Calculated properties

Q: What does r2SCAN give for substitutional N on the Si site at the 30° Shockley partial dislocation in cubic silicon (space group Fd-3m, no. 227) (Burgers vector 1/6⟨112⟩, line along ⟨110⟩, glide plane (111), core structure: glide set, with its core atoms paired along the line, one defect per 15.4 Å of line) (remark: not checked against measurements)?
A: The transition level above the bulk valence band (+1/0, in the bulk) is 0.14 eV and the transition level above the bulk valence band (0/-1, in the bulk) is 0.68 eV.